First-principles data

1. gas-phase dissociative ionization e⁻ + iBu → Me2C=CH2 + H⁺ + 2 e⁻, parent molecule: isobutyl radical: ωB97M-V//ωB97X-D3(BJ) (remark: not checked against measurements) thermochemical onset at 0 K 14.71 eV